DFT results

Q: What does r2SCAN give for (10-10) cleavage through a layer of substitutional Be on Al sites in hexagonal AlN (P6_3mc) (wurtzite, 1.62 Be atoms/nm² (1 per 4 primitive surface cells), charge-neutral supercell, cleaved across an interlayer spacing of 1.79 Å, both faces terminated by Al and N) (remark: not checked against measurements)?
A: The rigid ΔW_sep per Be atom (doped minus pure crystal) is -0.92 eV, the maximum traction under rigid separation is 43.3 GPa and the relative shift of the maximum traction from the pure-crystal value is -2.8 %.

Task: estimate the r2SCAN on rescaled PBEsol geometries result for (0001) cleavage through a layer of substitutional Be on Co sites in hexagonal Co (P6_3/mmc) (Be coverage 4.78 atoms nm⁻² or 1 per 4 primitive 1×1 cells, no net cell charge, cleavage through a 1.98 Å interlayer gap) (remark: not checked against measurements).
Answer: rigid ΔW_sep per Be atom (doped minus pure crystal) -0.19 eV, ideal cleavage strength (rigid separation, estimated at the opening where the PBEsol stress peaks) 33.5 GPa and relative change in cohesive strength vs. the pure crystal (estimated at the separation where the PBEsol traction peaks) -3.5 %